Calculated properties

GdGa2 (space group #191), (10-11) face, 10.8 Å thick layer by HSE06 => calculated E_gap 0.0 eV
SnGe4Si7 (space group #8) by WC (remark: doubtful: the gap is so narrow that the bands may be crossed or inverted) => calculated E_gap 0.1 eV
CaBiO2I (space group #63), (110) face, 20.9 Å thick layer by TM => calculated E_gap 3.0 eV
LaIrZn, (11-20) slab, thickness ≈ 11 Å, Pt substituted for the outermost Ir by HSE03 => calculated E_gap 0.0 eV
Ca3Sc2HfAs6 (space group #12) by HSE06 => calculated E_gap 0.0 eV
Cu2C2N2SeS (space group Pm) by rVV10 => calculated E_gap 1.7 eV
Ir5CoAl4, (110) slab, thickness ≈ 8 Å, Ni substituted for the outermost Co by r2SCAN => calculated E_gap 0.0 eV
AgCuF6 (space group #148) by HISS => calculated E_gap 3.4 eV
diindium trisulfide (space group #55) by r²SCAN+D3(BJ) => calculated E_gap 1.7 eV; vs experiment: In2S3 (β, I41/amd): band gap = 2.0 eV (direct)
Y3PtZn3Si2, (10-10) slab, thickness ≈ 12 Å, indices referred to the ordered cell, La substituted for the outermost Y by HSE06 => calculated E_gap 0.0 eV
PtPd3 (space group #187), (11-20) face, 6.8 Å thick layer by r2SCAN => calculated E_gap 0.0 eV
La2GeBr2 (space group #12) by HSE06+D3(BJ) => calculated E_gap 0.7 eV